Task: estimate the HISS result for N_O near the a-HfO2/a-In2O3 interface (in the amorphous In2O3, 2.3 Å away from interface 1) (remark: one site in one model; shallow levels aren't counted; includes a wider rearrangement of the stack; its depth differs with its charge).
Answer: stable charge state at the VBM of amorphous In2O3 7 e and stable charge state at the CBM of amorphous In2O3 -1 e